First-principles data

tetragonal AgCu4O5 (I4/m) by r²SCAN+rVV10 -> incompressibility 124 GPa
cubic Pt2Ga3Ge (Pn-3m) by r²SCAN -> incompressibility 123 GPa
cubic MoO3 (P2_13) by r²SCAN -> incompressibility 26 GPa
rhombohedral Pd2Te3 (R-3c) by r²SCAN -> incompressibility 81 GPa
vaterite-type DyBO3 (C2/c) by r²SCAN -> incompressibility 183 GPa
Eu2B2O5 (P-1) by r²SCAN -> incompressibility 73 GPa
monoclinic Li6CoAs8O24 (C2) by r²SCAN+U -> incompressibility 59 GPa
hexagonal AlTaN2 (P6_3/mmc) by r²SCAN -> incompressibility 319 GPa
cubic Ti2FeRh (Fm-3m) by r²SCAN -> incompressibility 169 GPa
monoclinic KSc30Se45 (C2/m) by r²SCAN -> incompressibility 18 GPa
tetragonal CsSr3Pd8Ge2As6 (P4/mmm) by GGA-PBEsol -> incompressibility 57 GPa
trigonal Mg4V2O9 (P-3c1) by r²SCAN -> incompressibility 169 GPa
monoclinic ordered Ta0.75Nb0.25MnCo2Sb2 (C2) by r²SCAN -> incompressibility 143 GPa
PdSiSe3 (Pnnm) by r²SCAN+rVV10 -> incompressibility 42 GPa
MnTaO3 (R-3) by r²SCAN -> incompressibility 168 GPa
triclinic Rb8Mo3O12(AsO4) (P-1) by r²SCAN+U -> incompressibility 25 GPa
hexagonal ordered Ge0.25Si0.75C (P6_3mc) by r²SCAN+rVV10 -> incompressibility 221 GPa
cubic Ac12Mg8Ir5 (F-43m) by GGA-PBEsol -> incompressibility 45 GPa
rhombohedral NaInS2 (R-3m) by r²SCAN+rVV10 -> incompressibility 56 GPa
orthorhombic RuAlSb (Cmce) by r²SCAN+rVV10 -> incompressibility 127 GPa
hexagonal Hf3GaC2 (P6_3/mmc) by r²SCAN -> incompressibility 170 GPa
tetragonal HfPt5Si (P4/mmm) by r²SCAN -> incompressibility 241 GPa
Sc2Ni12P7 (P-6) by r²SCAN -> incompressibility 195 GPa
Ru3Ga (P63/mmc) by r²SCAN -> incompressibility 250 GPa